Calculated properties

At the PBEsol level, ordered Ba0.5Sr0.5TiO3 (I4mm) (uniaxial strain ∥ [100]: +3%) shows a hole effective mass (harmonic mean over directions) of 1.176 m0, an energy relative to the unstrained structure of 8.916 meV per atom and an axial stress under uniaxial loading (tensile positive) of 7.927 GPa.